DFT results

At the DFT-r2SCAN level, the palladium platinum silver boride PdPtAgB (R3m) shows a Pd 4d partial density of states at the Fermi level per eV per Pd atom of 0.13, a Pt 5d partial density of states at the Fermi level per eV per Pt atom of 0.14, an Ag 4d partial density of states at the Fermi level per eV per Ag atom of 0.039 and a B 2p partial density of states at the Fermi level per eV per B atom of 0.20. According to DFT-r2SCAN, PrAuPb (P63/mmc) has a Pr 5d partial density of states at the Fermi level per eV per Pr atom of 0.61, an Au 5d partial density of states at the Fermi level per eV per Au atom of 0.071, a Pb 6s partial density of states at the Fermi level per eV per Pb atom of 0.016 and a Pb 6p partial density of states at the Fermi level per eV per Pb atom of 0.14. At the DFT-r2SCAN level, Ti₆ZnAl₅ intermetallic (Cmmm) shows a Ti 3d partial density of states at the Fermi level per eV per Ti atom of 0.71, a Zn 3d partial density of states at the Fermi level per eV per Zn atom of 0.017 and an Al 3p partial density of states at the Fermi level per eV per Al atom of 0.16. According to DFT-r2SCAN, Mn₂Fe₃Ga₃ intermetallic (Pmmm) has a Mn 3d partial density of states at the Fermi level per eV per Mn atom of 0.64, a Fe 3d partial density of states at the Fermi level per eV per Fe atom of 0.58, a Ga 4s partial density of states at the Fermi level per eV per Ga atom of 0.034 and a Ga 4p partial density of states at the Fermi level per eV per Ga atom of 0.23.